Calculated properties

According to BEEF-vdW, substitutional Ge on the Pt site in Cu3Au-type TiPt₃ (substitution level 1/24) (remark: doubtful: it includes the strain energy of another functional's geometry) has a substitution energy of 1.88 eV.
According to GGA-PBEsol, Br substituting for S in a sheet of TaSSe (1 in 12) has a substitution energy of -0.34 eV.